Calculated properties

compound	space group	theory	unscreened plasma energy of free electrons [eV]	least unscreened plasma energy over polarisations [eV]	lowest plasmon [eV]	interband onset [eV]	width of clear window above plasmon [eV]	sunlight absorbed by an opaque piece [%]
TlSn$_{2}$Br$_{6}$	C2/m, #12	r²SCAN+rVV10	2.74	0.13	2.22	3.51	1.29	70